r2SCAN+U run on MnAu2F8 (No. 14) finished: bulk modulus B0 = 22 GPa
r2SCAN+U run on Ba2Co2F11 (P32) finished: bulk modulus B0 = 15 GPa